First-principles data

MoPbO$_{4}$ [P2$_{1}$3, no. 198] by GAM -> enthalpy of formation -1.6 eV/atom; vs observed: MoPbO4 (wulfenite, I41/a): formation enthalpy = -1051.9 kJ/mol (298.15 K)
ScNbP$_{2}$ [R3m, no. 160] by SCAN -> enthalpy of formation -1.3 eV/atom
ScBi$_{3}$Se$_{6}$ [R3m, no. 160] by rVV10 -> enthalpy of formation -0.7 eV/atom
Al5P2As2Sb [Imm2] by PBEsol -> enthalpy of formation -0.4 eV/atom